Formula; Space group; Functional; Result
orthorhombic GaSeCl; Pnnm; r2SCAN+rVV10; "in-plane effective electron mass m*e,∥ 0.27 m_0; DOS effective mass md* of the conduction band 0.34 m_0; effective density of states in the conduction band at 300 K 4.9e+18 cm^-3; energy offset of the second conduction band from the first 0.37 eV; mh 2.3 m_0; mh* (∥ layers) 3.6 m_0"
monoclinic La2YbNbO6; P2_1/c; DFT (r2SCAN); atomic volume 14.2 Å³ per atom